* Pd₉Al₂Sn (P3̄m1, No. 164): HISS average DOS within approximately ±0.4 eV of the Fermi level 0.396 states/eV per atom, highest zone-center phonon frequency of the computed cell 234.7 cm-1
* VMoIr₆ (Fm3̄m, No. 225): r²SCAN-L average DOS within approximately ±0.4 eV of the Fermi level 0.784 states/eV per atom
* Ta2Mn (I4/mcm): r2SCAN meta-GGA average DOS within approximately ±0.4 eV of the Fermi level 0.959 states/eV per atom, near-EF spin polarization -5.46 %, highest zone-center phonon frequency of the computed cell 293.0 cm-1, maximum local spin moment 1.997 Bohr magnetons
* NbAl3 (R-3m): HSE06 hybrid DFT average DOS within approximately ±0.4 eV of the Fermi level 0.401 states/eV per atom
* Sc2MoGa3 (R-3m): r²SCAN-L average DOS within approximately ±0.4 eV of the Fermi level 0.669 states/eV per atom
* SrCaRh₂Sn₂ (Imma, No. 74): HISS average DOS within approximately ±0.4 eV of the Fermi level 0.447 states/eV per atom, energy relative to the composition-weighted average of SrRhSn and CaRhSn in their P4/nmm forms 4.967 meV/atom
* YLu₃Zr₂P₆ (Amm2, No. 38), -0.75% biaxial strain in the (010) plane: r2SCAN meta-GGA average DOS within approximately ±0.4 eV of the Fermi level 0.251 states/eV per atom, strain energy per atom 2.049 meV/atom, ⟨σ∥⟩ (tension positive) -2.239 GPa
* Ge₅C (Imm2, No. 44): HSE06 hybrid DFT average DOS within approximately ±0.4 eV of the Fermi level 0.033 states/eV per atom
* Ta₃C₂ (P4/mbm, No. 127): mBEEF average DOS within approximately ±0.4 eV of the Fermi level 0.385 states/eV per atom
* modified-fluorite RuO₂: HSE06 hybrid DFT average DOS within approximately ±0.4 eV of the Fermi level 0.292 states/eV per atom
* WTe3Se8 (R-3m), at 1 GPa: r²SCAN+rVV10 (remark: doubtful) average DOS within approximately ±0.4 eV of the Fermi level 0.355 states/eV per atom
* PdPtTe₁₀ (P1̄, No. 2): r2SCAN meta-GGA average DOS within approximately ±0.4 eV of the Fermi level 0.394 states/eV per atom, highest zone-center phonon frequency of the computed cell 167.7 cm-1, energy relative to the composition-weighted average of PtTe₅ and PdTe₅ in their C2/m forms -0.181 meV/atom